Calculated properties

Calculations on neutral As_Sc (next to 3 As and 3 Te) in Sc₈SiAs₃Te₄ (R-3m, No. 166) (32-atom cell) with r2SCAN yield a mean outward shift of the defect site's first shell of neighbours of 0.087 Å and a largest shift of a host atom of 0.251 Å.